[r2SCAN (VASP, unrelaxed)] S for Si in plane 1 (site 1, with 4 Si as neighbours) at a contact of amorphous Ti0.33Si0.67 on Si, sample 2: energy change on segregation from the bulk = -1.06 eV, change in electron Schottky barrier height = -0.354 eV
[HSE06 + spin-orbit coupling] As_Si at the a-Ti0.33Si0.67/Si contact (plane 4, site 1, 4 Si neighbours, sample 3): energy change on segregation from the bulk = -0.53 eV, change in electron Schottky barrier height = -1.06 eV
[HSE06 + spin-orbit coupling] substitutional boron impurity at the amorphous-Ti0.50Si0.50-on-Si contact (sample 7, atomic plane 1, Si site 3, first shell of 4 Ti and 2 Si): energy change on segregation from the bulk = -0.45 eV, change in electron Schottky barrier height = 0.120 eV
[r2SCAN (VASP, relaxed, k points: 4)] As substituting for Ge in plane 2 (site 3, 1 Ge and 3 Si neighbors) at the a-Ti0.33(Si,Ge)0.67/Si0.5Ge0.5 interface, sample 3: energy change on segregation from the bulk = -0.72 eV, change in electron Schottky barrier height = -0.562 eV, ΔV on dopant incorporation = -1.42 Å^3
[HSE06 + spin-orbit coupling] B for Si in the film (site 4, with 3 Ti, 2 Ge and 2 Si as neighbours) at a contact of amorphous Ti0.50(Si,Ge)0.50 on Si0.5Ge0.5, sample 4: energy change on segregation from the bulk = -0.66 eV, change in electron Schottky barrier height = -0.081 eV